With PET-MAD-S 1.6 (machine-learned potential), we obtain for TiTaCu5Pt (space group Pmm2) (-1.2% biaxial strain in the (001) plane) a volume of 13 Å³ per atom.
With rMS-RPBEl, we obtain for Fe3ZnGe2 (space group P6/mmm) (remark: doubtful: it includes the strain energy of another functional's geometry) a heat of formation of -0.1 eV/atom.